Calculated properties

We ran PET-OMat-S (machine-learned potential) on Pt2GeSi (P21/m) (+1% biaxial strain in the (010) plane) and found that its strain energy E_s is 1.453 meV atom⁻¹ and its mean in-plane normal stress in the tension-positive convention is 1.375 GPa.

When SnGeO4 (P21/c, no. 14) (under biaxial strain of +1.6% in the (001) plane) is calculated with PET-MAD-S 1.6 (machine-learned potential), the strain energy E_s is 7.132 meV atom⁻¹ and the mean in-plane normal stress in the tension-positive convention is 7.064 GPa.

We ran PET-MAD-S 1.6 (machine-learned potential) on Ti3NiSi4 (Pm, no. 6) (under biaxial strain of +1% in the (001) plane) and found that its strain energy E_s is 1.893 meV atom⁻¹ and its mean in-plane normal stress in the tension-positive convention is 2.024 GPa.

We ran Stillinger-Weber (force field) on Hg2SSe (P3m1, no. 156) (biaxially strained by -3% in the (0001) plane, cell otherwise fixed) and found that its strain energy E_s is 21.36 meV atom⁻¹ and its mean in-plane normal stress in the tension-positive convention is -4.515 GPa.

We ran PBE on 10H-ZnS (P63mc) (+2.4% uniaxial strain along [0001], other dimensions held) and found that its strain energy E_s is 4.638 meV atom⁻¹ and its applied uniaxial stress (σ > 0 for tension) is 3.024 GPa.

We ran PET-OMat-S+D3(BJ) (machine-learned potential) on InGaP2 (P3m1, no. 156) (uniaxial [0001] strain of -1.6%) and found that its strain energy E_s is 2.456 meV atom⁻¹ and its applied uniaxial stress (σ > 0 for tension) is -2.200 GPa.

We ran GFN1-xTB (tight binding) on Ti3VC2N2 (Cm, no. 8) (under biaxial strain of -1.2% in the (001) plane) and found that its strain energy E_s is 3.350 meV atom⁻¹ and its mean in-plane normal stress in the tension-positive convention is -5.572 GPa.

We ran PET-OMAD-S (machine-learned potential) on Sn3Ge3Si2 (Pmm2, no. 25) (uniaxial [010] strain of -1%) and found that its strain energy E_s is 0.628 meV atom⁻¹ and its applied uniaxial stress (σ > 0 for tension) is -0.774 GPa.

When a two-dimensional crystal of BiInBr6 (in-plane ε_xx = ε_yy = +1.2%) is calculated with LDA, the strain energy E_s is 0.979 meV atom⁻¹ and the mean normal membrane stress (tension positive) is 0.243 N/m.

When ScBi2FeO6 (R3, no. 146) (biaxially strained by +1% in the (0001) plane, cell otherwise fixed) is calculated with PET-OMat-S (machine-learned potential), the strain energy E_s is 2.562 meV atom⁻¹ and the mean in-plane normal stress in the tension-positive convention is 2.906 GPa.

When Ti4CN3 (C2/m, no. 12) (biaxially strained by +2.25% in the (001) plane, cell otherwise fixed) is calculated with MACE-MPA-0 (machine-learned potential), the strain energy E_s is 19.28 meV atom⁻¹ and the mean in-plane normal stress in the tension-positive convention is 13.40 GPa.

We ran rigid-ion Morse (force field) on rutile SnO2 (P42/mnm) (+1% biaxial strain in the (001) plane) and found that its strain energy E_s is 2.984 meV atom⁻¹ and its mean in-plane normal stress in the tension-positive convention is 3.942 GPa.

We ran Stillinger-Weber (force field) on a sheet of WMoTe4 (+3% uniaxial strain along a shortest lattice vector) and found that its strain energy E_s is 8.185 meV atom⁻¹ and its uniaxial membrane stress (negative in compression) is 2.336 N/m.

We ran PET-OMAD-S (machine-learned potential) on Cs2Cd2Cl3Br3 (P-6m2, no. 187) (under biaxial strain of +1% in the (10-10) plane) and found that its strain energy E_s is 0.602 meV atom⁻¹ and its mean in-plane normal stress in the tension-positive convention is 0.292 GPa.

When Zn2GeSiN4 (P21, no. 4) (under biaxial strain of -1.5% in the (001) plane) is calculated with MACE-MPA-0 (machine-learned potential), the strain energy E_s is 5.428 meV atom⁻¹ and the mean in-plane normal stress in the tension-positive convention is -5.185 GPa.

We ran PET-OMAD-S (machine-learned potential) on NbSiC2 (P3m1, no. 156) (biaxially strained by +2% in the (0001) plane, cell otherwise fixed) and found that its strain energy E_s is 12.66 meV atom⁻¹ and its mean in-plane normal stress in the tension-positive convention is 8.018 GPa.